DFT results

gas-phase dissociative ionization e⁻ + HfCl(NMe2)2 → HfCl(NMe2)⁺ + NMe2 + 2 e⁻ by ωB97M-V//ωB97X-D3(BJ) (remark: not checked against measurements) → E<sub>th</sub> (thermochemical, 0 K) 10.43 eV
aqueous conversion of [Hf(C4H3O6)(OH)2(H2O)]⁻ (distorted octahedral, singlet, ligand bound by 1 alcohol O and 2 carboxyl O, protonated at alcohol O) to [Hf(C4H4O6)(OH)3]⁻ (octahedral, singlet, ligand bound by 1 alcohol OH and 2 carboxyl O, protonated at alcohol O and coordinated alcohol O), balanced by liquid water; ligand, in any protonation state: L-tartrate by PBE0-D3(BJ)/SMD//B3LYP-D4 with no outer waters (remark: not checked against measurements) → change in standard Gibbs free energy at 25 °C 4.6 kJ mol⁻¹